Q: What does r2SCAN+rVV10 give for Tl<sub>2</sub>HfTe<sub>3</sub> (P2<sub>1</sub>/m, #11)?
A: The volume per atom is 33.1 Å³/atom.

Task: estimate the r²SCAN result for Tm<sub>2</sub>Cu<sub>2</sub>Hg (P4/mbm, #127).
Answer: ΔH<sub>f</sub> -0.40 eV/atom

Q: What does r2SCAN+rVV10 give for wurtzite magnesium selenide?
A: The ρ is 3.29 g/cm^3, the signed distance to the hull of all other phases (positive above) is 19 meV per atom and the atomization energy per atom is 3.71 eV/atom.
Measurements on MgSe (phase not stated) find a cohesive energy of 662 kJ/mol (heats of formation). Measurements on MgSe (rock salt, Fm-3m) find a density of 4.2 g/cm³.

Q: What does r²SCAN give for a (103) slab of Mg<sub>4</sub>PdGa<sub>3</sub> (Pmm2, #25)?
A: The surface formation energy is 0.89 J/m2.

Task: estimate the r²SCAN result for LiAgGa (P63/mmc).
Answer: energy cost of the most favourable interchange of two atoms of different species 0.04 eV

Q: What does r²SCAN give for a (10-10) slab of Al<sub>3</sub>O<sub>3</sub>N (R-3m, #166)?
A: The ionization potential is 6.27 eV.

Q: What does r²SCAN give for the (211) surface of HfVIr (Imma)?
A: The surface formation energy is 2.74 J/m2.

Task: estimate the HSE06 with spin-orbit coupling where it matters, at 300 K result for CdAlSbSe (R3m, #160).
Answer: density of states effective mass of holes calculated with the HSE06 hybrid functional 0.37 m_e

Task: estimate the r²SCAN result for Ba4Sn3O10 (I4/mmm) (no spin).
Answer: ΔH<sub>f</sub> -2.53 eV/atom

Task: estimate the the study of a defect (r2SCAN, against HSE06's band edges, with one trapped carrier's self-interaction removed) result for P incorporated on the Se sublattice in MgZn<sub>3</sub>Se<sub>4</sub> (P-43m, #215).
Answer: defect formation energy E<sub>f</sub> (E<sub>F</sub> at midgap, most favorable chemical potentials) 0.78 eV

Q: What does r²SCAN give for MnP-type ruthenium arsenide?
A: The shear modulus of elasticity is 85 GPa and the Young's modulus of elasticity is 222 GPa.

Task: estimate the r²SCAN result for Bi<sub>5</sub>Al<sub>2</sub>O<sub>12</sub> (C2/m, #12).
Answer: shear modulus of elasticity 50 GPa and Young's modulus of elasticity 132 GPa

Task: estimate the r²SCAN result for the (111) surface of Ba7Al4Ge9 (Fmm2).
Answer: surface formation energy 0.59 J/m2

Task: estimate the HSE06+D3 result for Ag2MgSiS4 (Pc).
Answer: calculated energy gap 3.26 eV

Q: What does HSE06 with spin-orbit coupling where it matters, at 300 K give for ReAlGe (I4mm)?
A: The density of states effective mass of holes calculated with the HSE06 hybrid functional is 0.52 m_e.

Q: What does r²SCAN give for YSc<sub>2</sub>N<sub>3</sub> (C2/m, #12)?
A: The ρ is 4.90 g/cm^3, the signed distance to the hull of all other phases (positive above) is 57 meV per atom and the atomization energy per atom is 6.47 eV/atom.

Q: What does a fit to the RPA's screening (on r2SCAN's bands) give for CuVO<sub>3</sub> (C2/c, #15)?
A: The inverse screening length is 1.26 Å⁻¹.

Q: What does a learned potential, on slabs that it relaxed and DFT didn't give for Li<sub>2</sub>Mg<sub>3</sub>Si<sub>2</sub> (R3m, #160)?
A: The mean surface energy γ of the equilibrium morphology (slabs relaxed by ML force field, not by DFT) is 0.74 J/m2, the percentage area of the dominant form in the equilibrium habit, from slabs optimised with a machine-learned interatomic potential and not DFT is 65 %, the Wulff shape flatness (MLIP-relaxed slabs, no DFT relaxation) is 1.15, the equilibrium morphology elongation (slabs optimised with an ML potential, not with DFT) is 1 and the Wulff shape sphericity (MLIP-relaxed slabs, no DFT relaxation) is 0.861.

Task: estimate the HSE06 result for HfMoN<sub>2</sub> (P6<sub>3</sub>/mmc, #194).
Answer: max. atomic moment 0.66 μ_B and spontaneous magnetization 0.27 T

Q: What does r²SCAN give for a (11-20) slab of ZrTi<sub>3</sub> (P6<sub>3</sub>/mmc, #194)?
A: The surface formation energy is 2.03 J/m2.

Q: What does r²SCAN give for KTi4S8 (R-3m)?
A: The elongation of the Wulff polyhedron is 1, the area fraction of the dominant facet family in the Wulff shape is 34 %, the weighted surface energy of the Wulff shape is 0.277 J/m2, the nanoparticle formation energy (size 5 nm) is -1.535 eV/atom and the sphericity (Wulff construction) is 0.84.

Task: estimate the r²SCAN result for Cu2NiSnO4 (P2/m).
Answer: net spin moment 0.00 μB/atom

Q: What does PBEsol give for Nb<sub>4</sub>CuSi (P4/mcc, #124)?
A: The volume per atom is 15.8 Å³/atom.

Task: estimate the r²SCAN result for ErZrN<sub>2</sub> (R-3m, #166).
Answer: K<sub>0</sub> 226 GPa